* Ca2CuAl7 [P-4m2]: DFT-r2SCAN (remark: metallic, and in good metals electrons carry most of the heat) ratio of bulk modulus to shear modulus 1.60, longitudinal speed of sound 6.58 km/s, transverse wave speed cT 3.84 km/s, mean acoustic wave velocity 4.26 km/s, Debye temperature θD 467 K, κ_min 1.1 W/(m K)
* TlCeHgSe3 [Cmcm]: r2SCAN+rVV10 energy above the convex hull 18 meV/atom, crystal binding energy relative to isolated atoms 3.71 eV per atom, mass per unit volume 7.48 g cm⁻³, formation energy with SOC -1.099 eV per atom
* LiAgPuF6 [P-31c]: DFT-HSE06 calculated smallest valence-to-conduction band separation at the same k-point 3.09 eV
* VMo5Rh6 [Immm]: DFT-r2SCAN ħω_p 6.76 eV, root-mean-square Fermi velocity 6.53 ×10⁵ m/s, electrical resistivity times electron MFP 7.43 ×10⁻¹⁶ Ω m², lowest plasma frequency ωp 6.52 eV, highest plasma frequency ωp in any direction 7.10 eV, resistivity × MFP along the best axis 6.72 ×10⁻¹⁶ Ω m²
* Hf4ZrZn5 [P4/mmm]: DFT-r2SCAN lightness in the CIE L*a*b* color space 80, colour parameter a* -2, b* coordinate in CIELAB colour space 1, chroma (C*ab) 2
* Ra2AuInO4 [P4/mmm]: DFT-r2SCAN electron effective mass m* 0.28 m_e
* Cs2U2SnTe6 [C2/m], Mössbauer hyperfine parameters of 119Sn: r2SCAN+rVV10 Sn IS vs. CaSnO3 or SnO2 3.69 mm/s, ΔEQ(Sn) 0.25 mm/s, Vzz(Sn) -3.07 ×10²¹ V/m², electric field gradient asymmetry η at the tin nucleus 0.10
* Ni3PtGa4 [R3]: DFT-r2SCAN Ga 4p orbital occupancy per atom 2.3, Ga 4p-band center vs. EF (occupied states) -4.33 eV
* Ni5CuGa3 [P6_3/mcm]: DFT-r2SCAN (ρλ)_max (worst transport axis) 12.3 ×10⁻¹⁶ Ω m²
* FeVF6 [R-3]: r2SCAN+U elastic modulus c15 0.2 GPa
* C14H10O2N4 [P-1]: r2SCAN+rVV10 shifted to the HSE06 gap zero-frequency electronic refractive index 1.81, high-frequency dielectric constant 3.29, refractive index at 589 nm 1.87, zero-frequency electronic birefringence Δn(0) 0.316, birefringence at 589 nm 0.347, Abbe coefficient 22
* Ag4TeF10 [I4/m]: DFT-r2SCAN mean Ag spin magnetic moment including the spin polarization it induces 0.50 μ_B
* ZrCu4Si2 [P4_2/mnm]: DFT-r2SCAN Vzz(Zr) -1.82 ×10²¹ V/m², electric field gradient asymmetry η at the zirconium nucleus 0.94, absolute value of the nuclear quadrupole coupling constant of zirconium 7.73 MHz, highest ν_NQR(Zr) 2.06 MHz, Vzz(Cu) -0.99 ×10²¹ V/m², electric field gradient asymmetry η at the copper nucleus 0.15
* Au8In3Sn [Cm]: DFT-r2SCAN average Bader charge of Au -0.42 e, average Bader charge of In 0.83 e, average Bader charge of Sn 0.87 e
* AgSb2Se4 [C2/m], Mössbauer hyperfine parameters of 121Sb: r2SCAN+rVV10 Sb IS vs. InSb -6.09 mm/s, Sb Mössbauer quadrupole coupling constant e²qQ -1.56 mm/s, Vzz(Sb) 3.55 ×10²¹ V/m², electric field gradient asymmetry η at the antimony nucleus 0.15
* Y2In2Ga [C2/m]: DFT-r2SCAN average volume of yttrium atoms by Bader partitioning 18.4 Å³, average volume of indium atoms by Bader partitioning 31.4 Å³, average volume of gallium atoms by Bader partitioning 25.1 Å³
* Y3GeTe2 [C2/c]: r2SCAN+rVV10 ε2^inter(3 eV) 8.6, ε2^inter(5 eV) 9.2
* NpAs2 [P4/nmm]: DFT-r2SCAN volume-normalised absorption cross-section of a small spherical particle in water over 400–700 nm 16 μm²/μm³, volume-normalised absorption cross-section of a small spherical particle in water over 700–1350 nm 5.7 μm²/μm³
* Ba2SiAs2 [P21/c]: r2SCAN+rVV10 energy above the convex hull 0.0 meV/atom, crystal binding energy relative to isolated atoms 4.21 eV per atom, mass per unit volume 4.91 g cm⁻³
* NiCu [P4/nmm]: DFT-r2SCAN ε2^inter(3 eV) 9.9, ε2^inter(5 eV) 4.6
* CsPuHBr6 [P1]: r2SCAN+rVV10 conduction-band density-of-states effective mass 13 m_e, conduction band effective density of states Nc at 300 K 1.2e+21 per cm³, energy of the next same-spin conduction band above the lowest conduction band 0.22 eV, hole eff. mass 5.5 m_e, hole DOS effective mass 4.7 m_e, valence band effective density of states Nv at 300 K 2.6e+20 per cm³
* YAu3 [Pmmn]: DFT-r2SCAN yttrium 4d density of states at the Fermi energy per eV per yttrium atom 0.56, gold 5d density of states at the Fermi energy per eV per gold atom 0.052
* Ni4Sb3Se5 [R3]: DFT-r2SCAN heat of formation -0.28 eV per atom
* La2Ni4In5 [Fmmm]: DFT-r2SCAN ħω_p 3.32 eV, root-mean-square Fermi velocity 3.73 ×10⁵ m/s, electrical resistivity times electron MFP 17.8 ×10⁻¹⁶ Ω m², lowest plasma frequency ωp 3.13 eV, highest plasma frequency ωp in any direction 3.57 eV, resistivity × MFP along the best axis 16.0 ×10⁻¹⁶ Ω m²
* Li(NH3)I [Cmc2_1]: GW (G0W0 from r2SCAN) calculated smallest valence-to-conduction band separation at the same k-point 6.83 eV, quasiparticle renormalization factor Z at the VBM 0.82, renormalisation factor Z at the conduction-band minimum 0.86, calculated band gap with SOC 6.54 eV, calculated smallest same-k valence-to-conduction gap with SOC 6.54 eV
* Ba4IrAg2 [C2/m]: DFT-r2SCAN elastic modulus c46 0.4 GPa
* NaScCr2O8·2H2O [C2/c]: r2SCAN shifted to the HSE06 gap optical absorption edge at 1 μm⁻¹ (direct transitions only) 4.22 eV, calculated onset energy in excess of the band gap Eg 0.02 eV, optical absorption edge at 10 μm⁻¹ (direct transitions only) 4.32 eV, direct contribution to the absorption coefficient at 589 nm 0.00 per μm, maximum theoretical PV efficiency for a 0.5-micrometer-thick absorber (direct absorption only) 0.0 %
* Y2RhGa [P4/mmm]: DFT-r2SCAN volume 21.4 Å^3/atom
* SrScCu2 [P4/mmm]: DFT-r2SCAN spectral reflectance R(λ) at 450 nm 38 %, spectral reflectance R(λ) at 550 nm 46 %, spectral reflectance R(λ) at 633 nm 44 %, spectral reflectance R(λ) at 650 nm 44 %
* Y2Fe2C3 [C2/m]: DFT-r2SCAN elastic modulus c44 47.0 GPa, elastic modulus c55 88.3 GPa, elastic modulus c66 89.6 GPa, elastic modulus c15 -27.6 GPa, elastic modulus c25 14.5 GPa, elastic modulus c35 38.4 GPa
* Li2CdSiO4 [Pmn2_1]: GW (G0W0 from r2SCAN) calculated smallest valence-to-conduction band separation at the same k-point 6.04 eV, quasiparticle renormalization factor Z at the VBM 0.79, renormalisation factor Z at the conduction-band minimum 0.85, calculated band gap with SOC 5.64 eV, calculated smallest same-k valence-to-conduction gap with SOC 6.04 eV
* TbTmCu2O2Se2 [P4mm]: DFT-r2SCAN heat of formation -2.21 eV per atom